Computed values

Within r2SCAN meta-GGA, the (11-20) surface of Y2PdAs2 (P63mc) (4.2 Å film) (remark: doubtful: it includes the strain energy of another functional's geometry) is found to have a surface energy of 1.16 J/m².